Computed values

Sr2ZrTiO6 (Fm-3m) was studied in PBE0 (remark: doubtful: it includes the strain energy of another functional's geometry), where its energy of mixing from SrTiO3 and SrZrO3 in the Pm-3m structure equals 0.057 meV/atom.